formula & symmetry & functional & result \\
\hline
rhombohedral Li15Cu8Sn6 & R-3m & r2SCAN meta-GGA & volume per atom 15.0 Å³ per atom \\
tetragonal Ba3Ni4P4H2 & P4/mmm & r2SCAN meta-GGA & E_f -0.80 eV/atom \\